First-principles data

| formula | symmetry | case | method | remark | result | lab value |
|---|---|---|---|---|---|---|
| GeSb2Te4 | R3m | Mo substituting for Ge, 1 in 4 | hybrid DFT (HSE06) | doubtful: the moment doesn't fit the electron count, so bands are partly filled on this k-mesh | calculated energy gap between occupied and unoccupied states 0.000 eV; net spin magnetisation per cell 3 μB; largest single-site spin moment (m$_{max}$) 2.471 μB | - |
| Ga$_3$BP$_4$ | Amm2, orthorhombic | neutral interstitial P, 32 atoms/cell | DFT (r2SCAN) | - | net spin magnetisation per cell 0.936 μB; largest single-site spin moment (m$_{max}$) 0.139 μB | - |
| CaLa$_2$Ag$_6$ intermetallic | P6/mmm, hexagonal | (10$\bar{1}$0) surface, 14.3-Å-thick slab | DFT (r2SCAN) | - | DOS within ~0.2 eV of E$_F$ 0.704 states/eV per atom | - |
| TaCu$_2$Al intermetallic | P4/mmm, tetragonal | (110) surface, 6.1-Å-thick slab | hybrid DFT (HSE06) | - | work function Φ 4.4 eV | - |
| Sr$_2$GeAs$_2$ | P2$_1$/c, monoclinic | - | PET-OMAD-S (machine-learned potential) | - | cell volume per atom 27 A^3/atom | - |
| Ba4Sr3CaTe8 | R-3m | - | DFT (PBEsol) | - | cell volume per atom 38 A^3/atom | - |
| La2Cu2O5 | Pbam | Mo substituting for La, 1 in 8 | DFT (r2SCAN) | doubtful | substitutional energy 4.5 eV | - |
| Rh$_3$Sn$_4$ intermetallic | R$\bar{3}$m, rhombohedral | (10$\bar{1}$1) surface, 3.5-Å-thick slab | hybrid DFT (HSE06) | - | DOS within ~0.2 eV of E$_F$ 0.622 states/eV per atom | - |
| Fe3O4 | I41/amd | Sn substituting for Fe (4-fold site), 1 in 12 | DFT (r2SCAN) | - | unit cell dimension a 6.010 Å; lattice parameter c 8.490 Å; mean distance between the dopant and its 4 nearest neighbours 1.977 Å; volume change per atom 1.622 % | - |
| h-barium titanate | - | Bi dopant on a Ti site (site 1 of 2), 1/6 substitution | LAK | - | net spin magnetisation per cell 1 μB; largest single-site spin moment (m$_{max}$) 0.152 μB | - |
| Cu2O3 | Fdd2 | (010) surface, 8.9 Å film | DFT (r2SCAN) | - | VBM depth below vacuum 6.9 eV | - |
| AlB$_2$N$_2$P | P3m1, trigonal | C dopant on a P site (3-fold site), C doping level: 12.5% | r2SCAN+rVV10 | doubtful: the k-mesh, or the interpolation on it, may be too coarse | DOS within ~0.4 eV of E$_F$ 0.081 states/eV per atom | - |
| indium monosulfide | R$\bar{3}$m, rhombohedral | two-dimensional crystal, thickness 1 layer | HSE06+D3 | - | calculated lowest direct band-gap energy E$_{dir}$ 2.715 eV; hole effective mass (harmonic mean over directions) 4.008 m₀ | bulk InS (β, orthorhombic): smallest direct gap 2.58 eV |
| thorium nitride iodide | P4/nmm, tetragonal | two-dimensional crystal, thickness 1 layer | HSE06+D3(BJ) | - | CBM depth below vacuum 2.7 eV | - |
| AuSn intermetallic | Pnma, orthorhombic | - | DFT (PBEsol) | - | unit cell dimension a 8.661 Å; unit-cell parameter b 3.552 Å; lattice parameter c 5.550 Å; ρ 12.28 g/cc; average nearest-neighbor distance ⟨d$_{NN}$⟩ 2.794 Å; shortest interatomic distance 2.794 Å | AuSn (NiAs type, P63/mmc): density 11.6 g/cm³ |
| B$_5$N$_4$P | Imm2, orthorhombic | O dopant on a N site (site 2 of 2), 1/20 substitution | DFT (PBEsol) | - | substitutional energy 1.2 eV | - |
| strontium antimonide Sr$_4$Sb$_3$ | I$\bar{4}$3d, cubic | neutral vacancy on the Sb sublattice, Sr-rich limit, 28-atom supercell | DFT (r2SCAN) | - | defect formation enthalpy ΔH$_f$ -2.2 eV | - |
| TiTaWAl intermetallic | P4mm, tetragonal | (110) surface, 4.6-Å-thick slab | PET-OMAD-S (machine-learned potential) | - | surface energy per unit area 2.3 J/m2 | - |
| Si$_2$SSe$_3$ | Cm, monoclinic | Sb dopant on a Si site, Sb doping level: 8.33% | DFT (LDA) | - | net spin magnetisation per cell 1 μB; largest single-site spin moment (m$_{max}$) 0.264 μB | - |
| MgScNi | P4/mmm | (101) surface, 9.1 Å film | HSEsol | - | work function Φ 3.6 eV | - |
| A15 W$_3$Si | Pm$\bar{3}$n, cubic | - | MS2 | - | DOS within ~0.4 eV of E$_F$ 0.421 states/eV per atom | - |
| Nb8Ir | I4/mmm | (110) surface, 20.5 Å film | DFT (r2SCAN) | - | work function Φ 4.6 eV | - |
| MoAl5 | R-3c | Zr substituting for Mo, 1 in 8 | DFT (r2SCAN) | - | DOS within ~0.4 eV of E$_F$ 0.220 states/eV per atom | - |
| titanium iridium boride Ti$_2$Ir$_6$B | Fm$\bar{3}$m, cubic | neutral vacancy on the B sublattice, supercell size: 36 atoms, reference: pure elements | DFT (LDA) | doubtful: it includes the strain energy of another functional's geometry | defect formation enthalpy ΔH$_f$ 0.5 eV | - |
| silver aluminum telluride AgAl$_2$Te$_4$ | P$\bar{4}$2m, tetragonal | neutral N interstitial, 28 atoms/cell | r2SCAN+SOC | - | DOS within ~0.4 eV of E$_F$ 0.344 states/eV per atom | - |
| iron palladium aluminum boride Fe$_2$PdAl$_2$B$_2$ | Cmmm, orthorhombic | - | DFT (r2SCAN) | - | net spin moment 0.4 Bohr magnetons per atom | - |
| NaAsS$_2$ | C2/c, monoclinic | (001) surface, 13.7-Å-thick slab | r2SCAN+rVV10 | - | VBM depth below vacuum 5.2 eV | - |
| nickel metasilicate | C2/c, monoclinic | (001) surface, 9.7-Å-thick slab | DFT (PBEsol) | doubtful: the cells may differ in a second way, such as a distortion that only some of them made, so their differences needn't come from the stated change | CBM depth below vacuum 5.8 eV | - |
| cobalt aluminum silicide Co$_2$AlSi | P4/mmm, tetragonal | (110) surface, 3.8-Å-thick slab | DFT (r2SCAN) | - | DOS within ~0.2 eV of E$_F$ 0.355 states/eV per atom; spin polarisation near the Fermi level 0.07 %; largest single-site spin moment (m$_{max}$) 1.149 μB | - |
| Zr$_2$PtAu$_3$ intermetallic | P4mm, tetragonal | Hf dopant on a Zr site (next to 6 Au and 4 Pt), 1/8 substitution | DFT (PBEsol) | - | substitutional energy 0.0 eV | - |
| YRhPt$_2$ intermetallic | P4/mmm, tetragonal | neutral vacancy on the Pt sublattice, supercell size: 32 atoms, reference: pure elements | DFT (PBEsol) | - | defect formation enthalpy ΔH$_f$ 2.2 eV | - |
| Cr3Si-type trimolybdenum silicide | - | Rh dopant on a Si site, 1/8 substitution | r2SCAN+D3(BJ) | - | substitutional energy 1.4 eV | - |